Simulation summary

compound; symmetry; method; volume [Å³ per atom]
Cu₃BiPAs₂; P6̄m2; r²SCAN; 25
ordered Mg₀.₅Cd₀.₅Te; R3m; PET-OMAD-S (machine-learned potential); 34
Nb₃Ir₃SnGeSi₂; Pm; GGA-PBEsol; 17
CsSnClI₂; P4/mmm; GGA-PBE; 45